DFT results

reaction Ru(CH3)Cp(CO)2(g) + 14 N2O(g) → Ru(s) + 8 CO2(g) + 4 H2(g) + 14 N2(g) by rev-vdW-DF2 (remark: this method missed its lab check, putting depositions too far uphill) → electronic reaction energy -32.50 eV, reaction free energy with each gas at 1 bar (200 °C) -40.91 eV, reaction free energy with each gas at 1 bar (300 °C) -42.40 eV, reaction free energy with each gas at 1 bar (400 °C) -43.92 eV
reaction Mo((CH3)3CN)2Cl2(g) + CH3CH2OH(g) → Mo(s) + 2 CH3C(CH3)NH(g) + CH3CHO(g) + C2H4(g) + 2 HCl(g) by optB88-vdW//rev-vdW-DF2 (remark: this method missed its lab check, putting depositions too far uphill) → electronic reaction energy 4.35 eV, reaction free energy with each gas at 1 bar (200 °C) 0.88 eV, reaction free energy with each gas at 1 bar (300 °C) 0.25 eV, reaction free energy with each gas at 1 bar (400 °C) -0.37 eV
the reaction Rh(EtCp)(chd)(g) + 9/4 (CH3)3CNH2(g) → Rh(s) + 79/8 C2H4(g) + 9/4 HCN(g), chd: 1,3-cyclohexadiene by optB88-vdW//rev-vdW-DF2 (remark: this method missed its lab check, putting depositions too far uphill) → electronic reaction energy 10.26 eV, reaction free energy with each gas at 1 bar (200 °C) 2.21 eV, reaction free energy with each gas at 1 bar (300 °C) 0.73 eV, reaction free energy with each gas at 1 bar (400 °C) -0.73 eV